Computed values

We ran r2SCAN on Se substituting for As in Al3BP3As (space group Pmm2) (1 in 4) and found that its substitution energy is 0.2 eV.
We ran r2SCAN on a zirconium atom occupying a titanium lattice site (Zr_Ti) (next to 4 Co, 6 Ti and 4 W) in Co3WTi4 (space group P4/mmm, no. 123) (1 in 16) and found that its substitution energy is 0.7 eV.
When a cadmium atom occupying a bismuth lattice site (Cd_Bi) in Sc4C2Bi (space group R-3m, no. 166) (1 in 4) is calculated with r2SCAN, the substitution energy is 0.7 eV.
We ran SevenNet-0 (machine-learned potential) on a niobium atom occupying a vanadium lattice site (Nb_V) in VBa2S4 (space group P21/m, no. 11) (1 in 4) and found that its substitution energy is -0.2 eV.
We ran r²SCAN+rVV10 on a hafnium atom occupying a cobalt lattice site (Hf_Co) (site 1 of 2) in C14 Laves phase Co2Ta (1 in 24) and found that its substitution energy is 0.7 eV.
When a lithium atom occupying a silver lattice site (Li_Ag) in AgPt6W (space group P4/mmm, no. 123) (1 in 4) is calculated with r²SCAN+SOC, the substitution energy is -1.5 eV.
We ran MACE-MPA-0 (machine-learned potential) on a silver atom occupying a nickel lattice site (Ag_Ni) (6-fold site) in Cu2Ni7La3 (space group C2/m, no. 12) (1 in 21) and found that its substitution energy is 0.7 eV.
We ran r2SCAN on O substituting for N (site 6 of 8) in Zn3Al2Si3N8 (space group Pm) (1 in 16) and found that its substitution energy is -0.9 eV.
When In substituting for Mg in Mg3Rh3Ge (space group R-3m) (1 in 12) is calculated with PBEsol, the substitution energy is 0.2 eV.
We ran LDA on a rubidium atom occupying a barium lattice site (Rb_Ba) in BiSrBaSbO6 (space group R3, no. 146) (1 in 4) (remark: doubtful: it includes the strain energy of another functional's geometry) and found that its substitution energy is 3.6 eV.
We ran MS0 on Ge substituting for Al in Li5AlS4 (space group P21/m) (1 in 4) (remark: doubtful: it includes the strain energy of another functional's geometry) and found that its substitution energy is 3.6 eV.
When a silicon atom occupying a tin lattice site (Si_Sn) in SnSrO3 (space group Cmcm, no. 63) (1 in 6) is calculated with PBEsol, the substitution energy is -1.8 eV.
When a gold atom occupying a magnesium lattice site (Au_Mg) in layered hexagonal MoMgN2 (1 in 8) is calculated with MACE-MPA-0 (machine-learned potential), the substitution energy is 5.4 eV.
When Cr substituting for In (11-fold site) in Ni2In3 (space group P-3m1) (1 in 18) is calculated with HSE06, the substitution energy is 0.9 eV.
We ran HSE06 on an iridium atom occupying a platinum lattice site (Ir_Pt) in In3Pt2Ca3 (space group P31m, no. 157) (1 in 6) and found that its substitution energy is 1.4 eV.
When a tantalum atom occupying a niobium lattice site (Ta_Nb) in Nb3S4 (space group P63/m, no. 176) (1 in 12) is calculated with MS1 (remark: doubtful: it includes the strain energy of another functional's geometry), the substitution energy is 0.4 eV.
When a phosphorus atom occupying a nitrogen lattice site (P_N) (5-fold site) in Nb4N5 (space group I4/m, no. 87) (1 in 20) is calculated with MS-B86bl (remark: doubtful: it includes the strain energy of another functional's geometry), the substitution energy is 2.7 eV.
We ran r2SCAN on a carbon atom occupying a nitrogen lattice site (C_N) in Ni2W3N (space group P4132, no. 213) (1 in 4) and found that its substitution energy is 0.8 eV.
We ran optB88-vdW on a bromine atom occupying a nitrogen lattice site (Br_N) (site 1 of 2) in Ta2N (space group P-31m, no. 162) (1 in 9) (remark: doubtful: it includes the strain energy of another functional's geometry) and found that its substitution energy is 8.9 eV.
When an yttrium atom occupying a lanthanum lattice site (Y_La) (site 1 of 2) in W2La2O9 (space group P-1, no. 2) (1 in 4) is calculated with PBEsol, the substitution energy is 0.7 eV.
We ran LDA on a tin atom occupying an antimony lattice site (Sn_Sb) (site 6 of 8) in ordered In0.75Ga0.25Sb (space group Cm, no. 8) (1 in 24) (remark: doubtful: it includes the strain energy of another functional's geometry) and found that its substitution energy is 0.7 eV.
We ran LDA on a platinum atom occupying an aluminum lattice site (Pt_Al) in double perovskite TaAlSr2O6 (1 in 4) (remark: doubtful: it includes the strain energy of another functional's geometry) and found that its substitution energy is 9.0 eV.
When a lanthanum atom occupying a barium lattice site (La_Ba) (14-fold site) in Al5InSrBa4 (space group P-6m2, no. 187) (1 in 12) is calculated with HSE06 (remark: doubtful: it includes the strain energy of another functional's geometry), the substitution energy is -0.5 eV.
We ran SOGGA on a tin atom occupying an arsenic lattice site (Sn_As) (site 3 of 3) in Al6P2As3Sb (space group P3m1, no. 156) (1 in 9) and found that its substitution energy is 1.9 eV.
When Sb substituting for Si in Cu2ZnSiS4 (space group Pc) (1 in 4) is calculated with optPBE-vdW (remark: doubtful: it includes the strain energy of another functional's geometry), the substitution energy is 2.3 eV.
We ran HSE06 on a potassium atom occupying a strontium lattice site (K_Sr) (site 1 of 2) in Ag2Sr2SeTeF2 (space group P4mm, no. 99) (1 in 8) (remark: doubtful: it includes the strain energy of another functional's geometry) and found that its substitution energy is 2.7 eV.
We ran HSE06 on a strontium atom occupying a magnesium lattice site (Sr_Mg) in Mg3N2 (space group Ia-3, no. 206) (1 in 24) (remark: doubtful: it includes the strain energy of another functional's geometry) and found that its substitution energy is 1.9 eV.
We ran PBEsol on a phosphorus atom occupying an oxygen lattice site (P_O) (3-fold site) in a sheet of PdSeO3 (1 in 18) and found that its substitution energy is 0.6 eV.
When a tin atom occupying a silicon lattice site (Sn_Si) in Sc3SiTe2 (space group C2/m, no. 12) (1 in 6) is calculated with GAM (remark: doubtful: it includes the strain energy of another functional's geometry), the substitution energy is 0.7 eV.
We ran PBEsol on a lanthanum atom occupying a barium lattice site (La_Ba) (site 1 of 2) in 6H-RuBaO3 (1 in 6) and found that its substitution energy is -1.3 eV.
When Cd substituting for Fe (next to 8 Fe) in Fe3Ge (space group Fm-3m) (1 in 24) is calculated with N12 (remark: doubtful: it includes the strain energy of another functional's geometry), the substitution energy is 2.4 eV.
When a gold atom occupying a palladium lattice site (Au_Pd) in Ni4PdV (space group F-43m, no. 216) (1 in 4) is calculated with optB86b-vdW (remark: doubtful: it includes the strain energy of another functional's geometry), the substitution energy is 0.2 eV.